## Si(100)-2×1 surface with one NH2 and one H per dimer and all NH2 groups aligned on one side of the row, reaction N-H* + Zr(NMe2)4 → N-Zr(NMe2)3* + HNMe2 (first ligand exchange), slab area 1.18 nm² per cell
r²SCAN+rVV10 results
zero-point correction to the activation barrier (from the adsorbed state): -0.07 eV
zero-point correction to the transition-state energy (relative to the separated reactants): -0.09 eV
zero-point correction to the adsorption energy before reaction: -0.01 eV
zero-point correction to the reaction energy (from the separated reactants to the separated products): 0.00 eV

## hydroxylated α-quartz SiO2(0001) (9.7 geminal silanols/nm²), etch step (*O)2SiF2 + FNO(g) → (*O)SiF3 + *ONO (FNO breaking the Si-O back bond), supercell cross-section 1.44 nm²
r²SCAN+rVV10 results
zero-point correction to the activation barrier (from the adsorbed state): 0.01 eV
zero-point correction to the transition-state energy (relative to the separated reactants): 0.04 eV
zero-point correction to the adsorption energy before reaction: 0.03 eV
zero-point correction to the reaction energy (from the separated reactants to the product): 0.05 eV

## unpassivated, adsorbate-free Si(001) surface, 2×1, reaction SnH4(g) → SnH3* + H* (dissociative adsorption; SnH3 goes to the Ge atom and H to the Si atom) at the two atoms of one dimer (bare Si and bare Ge), periodic surface cell, 2.36 nm²
r²SCAN+rVV10 results
zero-point correction to the activation barrier (from the adsorbed state): -0.01 eV
zero-point correction to the transition-state energy (relative to the separated reactants): 0.04 eV
zero-point correction to the adsorption energy before reaction: 0.05 eV
zero-point correction to the reaction energy (from the separated reactants to the product): 0.07 eV